First-principles data

When amorphous Ta51Ba25Si17Zr7 oxide is calculated with r2SCAN+rVV10 (remark: a learned potential made the glass), the electronic dielectric constant is 3.58 and the static dielectric constant is 15.5.
We ran r2SCAN+rVV10 on amorphous Lu37Hf34Ti29 oxide (remark: a learned potential made the glass) and found that its electronic dielectric constant is 4.31 and its static dielectric constant is 18.2.
We ran r2SCAN+rVV10 on amorphous Hf56Zr20La19Y5 oxide (remark: a learned potential made the glass) and found that its density is 7.835 g/cm³, its Young's modulus is 124.959 GPa, its mean coordination of the cations is 6.568, its mean bond length is 2.209 Å and its formation energy is -3.737 eV/atom.
When amorphous Ge0.13Si0.05Te0.722Se0.098 is calculated with a learned potential, the density is 5.152 g/cm³, the number density is 28.032 atoms/nm³ and the mean coordination is 2.525.
When amorphous Hf85Zr15 oxide is calculated with r2SCAN+rVV10 (remark: a learned potential made the glass; this method failed its lab check; its conductivities tend to be low), the Allen-Feldman thermal conductivity (600 K) is 1.05 W/(m K).
When amorphous Ge0.05Sb0.18Te0.19S0.58 is calculated with r2SCAN+rVV10 (remark: a learned potential made the glass; this method failed its lab check; its conductivities tend to be low), the Allen-Feldman thermal conductivity (600 K) is 0.165 W/(m K).
We ran r2SCAN on amorphous lanthanum aluminum hafnium yttrium oxynitride (Al/(La+Al+Hf+Y) = 0.19, Hf/(La+Al+Hf+Y) = 0.09, Y/(La+Al+Hf+Y) = 0.09, N/(N+O) = 0.32) (remark: a learned potential made the glass) and found that its static dielectric constant is 23.707.
We ran r2SCAN+rVV10 on amorphous Hf0.55Ta0.27Si0.18O2.135 (remark: a learned potential made the glass) and found that its harmonic heat capacity (100 K) is 0.128 J/(g K), its harmonic heat capacity (150 K) is 0.189 J/(g K), its harmonic heat capacity (200 K) is 0.237 J/(g K), its harmonic heat capacity (250 K) is 0.274 J/(g K), its harmonic heat capacity (300 K) is 0.303 J/(g K) and its harmonic heat capacity (400 K) is 0.341 J/(g K).
We ran r2SCAN on electrons trapped by the film itself in amorphous Zr–Al–O (18.2 at.% Zr, 18.2 at.% Al and 63.6 at.% O) (site-averaged) (remark: the same calculation in HSE06 failed its lab check; a learned potential made the glass) and found that its transition level above valence band (0/-1) is 3.83 eV, its transition level above valence band (-1/-2) is 4.07 eV and its transition level above valence band (0/-2) is 3.95 eV.
We ran r2SCAN with HSE06's shift on amorphous Zr39Te61 oxide (remark: a learned potential made the glass) and found that its calculated Tauc gap is 3.737 eV and its refractive index at 633 nm is 2.110.
When Bi incorporated on the Ge site (BiGe) in amorphous Ge–O (33.3 at.% Ge and 66.7 at.% O) is calculated with HSE06 (remark: this method missed its lab check; a learned potential made the glass), the standard deviation over sites of the vertical level above valence band (charge +1 to 0) is 0.35 eV, the standard deviation over sites of the vertical level above valence band (charge 0 to +1) is 0.35 eV, the standard deviation over sites of the vertical level above valence band (charge 0 to -1) is 0.35 eV and the standard deviation over sites of the vertical level above valence band (charge -1 to 0) is 0.61 eV.
We ran r2SCAN+rVV10 on amorphous Hf55Al25Si13Ti7 oxide (remark: a learned potential made the glass) and found that its electronic dielectric constant is 3.77 and its static dielectric constant is 15.1.
When P incorporated on the La site (PLa) in amorphous La–Si–O (18.2 at.% La, 18.2 at.% Si and 63.6 at.% O) (site-averaged) is calculated with HSE06 (remark: this method failed its lab check; a learned potential made the glass), the transition level above valence band (+2/+1) is 4.33 eV, the transition level below conduction band (+2/+1) is 1.50 eV, the transition level above valence band (+1/0) is 1.98 eV, the transition level below conduction band (+1/0) is 3.85 eV, the transition level above valence band (0/-1) is 4.71 eV and the transition level below conduction band (0/-1) is 1.13 eV.
When amorphous Zr0.61Si0.39O2 is calculated with r2SCAN+rVV10 (remark: a learned potential made the glass), the mean Born charge (O) is -2.20 e, the mean Born charge (Si) is 3.57 e and the mean Born charge (Zr) is 4.92 e.
We ran r2SCAN+rVV10 on amorphous Ge30S50Se20 (remark: a learned potential made the glass; this method failed its lab check; its conductivities tend to be low) and found that its Allen-Feldman thermal conductivity (100 K) is 0.145 W/(m K), its Allen-Feldman thermal conductivity (150 K) is 0.161 W/(m K), its Allen-Feldman thermal conductivity (200 K) is 0.170 W/(m K), its Allen-Feldman thermal conductivity (250 K) is 0.175 W/(m K), its Allen-Feldman thermal conductivity (400 K) is 0.181 W/(m K) and its Allen-Feldman thermal conductivity (500 K) is 0.183 W/(m K).
When amorphous Mo59Ta41 is calculated with r2SCAN (remark: a learned potential made the glass), the harmonic heat capacity (100 K) is 0.131 J/(g K), the harmonic heat capacity (150 K) is 0.159 J/(g K), the harmonic heat capacity (200 K) is 0.172 J/(g K), the harmonic heat capacity (250 K) is 0.178 J/(g K), the harmonic heat capacity (300 K) is 0.182 J/(g K) and the harmonic heat capacity (400 K) is 0.186 J/(g K).